Simulation summary

1. MoSe6W2, freestanding sheet: GFN1-xTB (tight binding) directionally averaged hole effective mass (harmonic mean) 0.944 m_0
2. In2SSe, freestanding sheet, strained +1.5% along both in-plane axes: PBE directionally averaged hole effective mass (harmonic mean) 3.402 m_0
3. Ge4SSe7 (space group C2): PBE directionally averaged hole effective mass (harmonic mean) 0.531 m_0
4. γ-Y2Si2O7 (space group P21/c), -2.25% biaxial strain in the (001) plane: PBEsol directionally averaged hole effective mass (harmonic mean) 2.035 m_0, energy relative to the unstrained structure 9.586 meV atom⁻¹, mean in-plane stress σ∥ (positive = tensile) -5.246 GPa
5. Se7TeW4 (space group Cm), +1.6% axial strain in the [010] direction: PBE+D3(BJ) directionally averaged hole effective mass (harmonic mean) 0.846 m_0, energy relative to the unstrained structure 2.810 meV atom⁻¹, longitudinal stress in uniaxial tension (+) or compression (−) 2.749 GPa
6. S6Se4W5 (space group Cm), -1.6% (001) biaxial strain: PBE+D3(BJ) directionally averaged hole effective mass (harmonic mean) 0.704 m_0, energy relative to the unstrained structure 4.617 meV atom⁻¹, mean in-plane stress σ∥ (positive = tensile) -2.539 GPa
7. zinc blende GeSi: optB88-vdW directionally averaged hole effective mass (harmonic mean) 0.137 m_0
8. Ca4O5Zn (space group I4/mmm), +1.6% axial strain in the [001] direction: PBE (remark: doubtful) directionally averaged hole effective mass (harmonic mean) 1.090 m_0